Simulation summary

Ru7IrSi8 [Fmmm], neutral Ir-on-Si antisite (next to 8 Ru), 32-atom cell / HISS (remark: doubtful) / average DOS within approximately ±0.4 eV of the Fermi level: 0.192 states/eV per atom